Calculated properties

HSE06 predicts that the H_i× defect in ordered In0.5Ga0.5P0.75As0.25 (space group No. 160) (supercell of 48 atoms) has a calculated gap between filled and empty levels of 0.000 eV.
HSE06 predicts that the Cd_Ga defect (site 1 of 5) in Ga5AlN5As (space group No. 156) (1 out of 20) (remark: doubtful: it includes the strain energy of another functional's geometry) has a substitution energy of 1.6 eV.
r2SCAN predicts that the Co_Ru defect in Nb6RuAu (space group No. 200) (1 out of 4) has a substitution energy of 1.2 eV.
HSE12s predicts that a nanosheet of InGa2TeSe2 (space group No. 8) (layer count 2) (remark: doubtful) has an electron affinity of 3.7 eV.
MS-PBEl gives the (001) surface of SrCaAg (space group No. 12) (7.2-Å-thick slab) a work function of 2.7 eV.
HSE12s predicts that CuRhAl3 (space group P3m1) has a density of states within about 0.4 eV of the Fermi level of 0.207 states/eV per atom.
vdW-DF3-opt2 gives the In_Al defect (5-fold site) in LaAl3Si (space group No. 107) (1 out of 15) a density of states within about 0.4 eV of the Fermi level of 0.457 states/eV per atom.
WC predicts that CuCoGaO4 (space group No. 74) (remark: not the ground state) has a density of states within about 0.4 eV of the Fermi level of 0.638 states/eV per atom, a spin polarisation near the Fermi level of -7.29 % and a largest spin moment on one atom of 2.566 μB.
HSE06 predicts that the (100) surface of CaZn3Ga (space group No. 107) (4.2-Å-thick slab) has a calculated band gap of 0.0 eV.
HSE06 predicts that the (100) surface of Ag3AsS4 (space group Pmn21) (3.9 Å film) has a mean distance to the nearest neighbour of 2.248 Å, a distance between the film's outermost nuclei of 3.691 Å and a shortest distance between two atoms of 2.125 Å.
r2SCAN predicts that a neutral Be-on-Li antisite in LiBeAs (space group P63mc) (72-atom cell) has a calculated widest gap near the Fermi level of 0.447 eV and a calculated gap between filled and empty levels of 0.447 eV.
r²SCAN+D3(BJ)-ATM predicts that the Si_P defect (site 2 of 2) in Al3P2As (space group No. 4) (1 out of 16) has a substitution energy of 2.9 eV.
PBEsol+DMFT predicts that Co3Ir3Cu2Al6 (space group No. 6) has a largest lasting moment of a d shell in the paramagnet of 0.803 μB, a largest instantaneous moment of a d shell of 1.646 μB and a mass enhancement of the quasiparticles of 1.529.
PBEsol predicts that the Bi_Si defect (site 2 of 5) in Sn2Si5 (space group No. 12) (1 out of 30) (remark: doubtful) has a net spin moment of the cell of 0.239 μB and a largest spin moment on one atom of 0.021 μB.
optB88-vdW predicts that a thin (110)-oriented layer of Rh8Pt (~11 Å thick ({100} of the parent cubic lattice)) has a density of states within about 0.2 eV of the Fermi level of 1.464 states/eV per atom.
OFR2 predicts that double perovskite LiLa2NbO6 (remark: doubtful: it includes the strain energy of another functional's geometry) has a formation energy of -3.2 eV per atom.